Simulation summary

At the r2SCAN+SOC level, the (11-20) face of PtCu2 in #164 (8.0-Å-thick slab) shows a work function φ of 4.70 eV.

According to r2SCAN+D3(BJ), a sheet of SiP in R3m (4 layers) (remark: doubtful) has an electron affinity (EA) of 4.58 eV.